DFT results

* Cr2MnAg2S6 (space group C2/m), (010) surface plane, 10.2 Å thick: DFT-HSE06 electron affinity 4.75 eV
* SnSrS3 (space group R-3), (11-20) surface plane, 13.6 Å thick: DFT-PBEsol electron affinity 4.58 eV
* ZrSe2I2, As substituting for Se (site 1 of 2) in a sheet, 1 in 12: WC electron affinity 4.98 eV
* CuYMgP2 (space group P3m1), (11-20) surface plane, 12.0 Å thick: DFT-r2SCAN electron affinity 3.11 eV
* HfLaSbO6 (space group P312), (11-20) surface plane, 8.1 Å thick: DFT-r2SCAN electron affinity 3.90 eV
* ordered PtS1.5Se0.5 (space group P2/m), nanosheet, thickness 1 layer: HSE06+D3 electron affinity 4.28 eV
* CuNbTe2 (space group P2_1/m), (010) surface plane, 7.5 Å thick: DFT-PBEsol electron affinity 4.25 eV
* Hg3Zn2Te5 (space group R3m), (11-20) surface, 9.0 Å film: DFT-PBEsol electron affinity 4.05 eV